Ru(0001) surface with a 1/4 ML p(2×2) oxygen adlayer in hcp hollow sites, surface Ru atom (bonded to O and 9 Ru, and to Hf of the adsorbate; 1.3 Å below the adsorbate-free surface's top heavy atom) beside intact adsorbed Hf(OMe)4, adsorbate coverage of 0.99 per nm² | r²SCAN ΔSCF on r²SCAN+rVV10 geometries (remark: its lab check passed, but had no case like this) | core-level Ru 3d5/2 binding energy (from the Fermi level, calibrated to one measured line) 279.79 eV | core-level Ru 3d5/2 binding-energy shift (relative to the substrate's own line) -0.20 eV | initial-state part of the Ru 3d5/2 shift (relative to the substrate's own line) -0.22 eV | final-state (screening) part of the Ru 3d5/2 shift (relative to the substrate's own line) 0.02 eV